compound  system  method  remark  bond length F-C [Å]  height above the adsorbate-free surface's top heavy atom [Å]
clean NiSi(010) surface (indexed in Pnma with b as the shortest axis)  F atom (bonded to C; one of 3 alike) of intact adsorbed CF3, adsorption density 0.89 nm⁻²  r2SCAN+rVV10  the thin slab distorts; the surface is metastable, as it has a lower form; at best metastable, as a reacted form is lower  1.36  2.2
hydroxylated wurtzite ZnO(10-10), with 3.0 terminal OH, 3.0 bridging OH and 3.0 H2O per nm²  F atom (in C5HF6O2; bonded to C; one of 6 alike) of reacted hexafluoroacetylacetone (enol) (split into C5HF6O2 (on Zn) and H (on O)), coverage 0.75 per nm²  r2SCAN+rVV10  other products may be lower  1.35  2.8